Calculated properties

indium gallium zinc oxide (#160), Y dopant on a Ga site, ordered structure, neutral defects, concentration 1 × 10²⁰ cm⁻³, directionally averaged; r2SCAN + T-matrix and Boltzmann transport (remark: this method missed its lab check; the real, disordered material conducts heat much less well); LTC at 300 K with the defect modelled solely by its mass difference ΔM: 24.6 W/m·K; lattice thermal conductivity at 300 K with defect scattering from force-constant changes only: 22.7 W/m·K